| Crystal | Case | Functional | Remark | Ionization potential [eV] |
|---|---|---|---|---|
| SnGeRhVTe6 | 2D sheet, +2.4% in-plane biaxial strain | PBEsol+U | doubtful | 5.2 |